Simulation summary

4H-SiC (P63mc), As on Si's site next to Cl on C's site, 4H polytype, charge -1, spin 1/2, on the hexagonal site of C and the hexagonal site of Si, about C1 symmetry, nucleus: Si with 4 C at 1.88 to 1.89 Å, 2.66 Å from the atom with the most spin / PBEsol on HSE06 geometries (remark: the isotropic part lacks core polarization) / ²⁹Si isotropic hyperfine coupling constant: -16.6 MHz / axial spin-dipolar term b of the ²⁹Si A-tensor (A∥ = a<sub>iso</sub> + 2b): -1.92 MHz